| Crystal | Space group | Method | Thermoelastic relaxation strength Δ_TE (HSE06, T = 300 K) [parts per thousand] |
|---|---|---|---|
| orthorhombic Cs₂MgS₂ | Ibam | derived from first-order quasi-harmonic phonons in HSE06 (with r2SCAN's k-mesh correction) | 33.68 |
| Dy3GaS6 | Cmc21 | derived from first-order quasi-harmonic phonons in HSE06 (with r2SCAN's k-mesh correction) | 12.26 |
| orthorhombic La₂InTe | Cmcm | derived from first-order quasi-harmonic phonons in HSE06 (with r2SCAN's k-mesh correction) | 16.07 |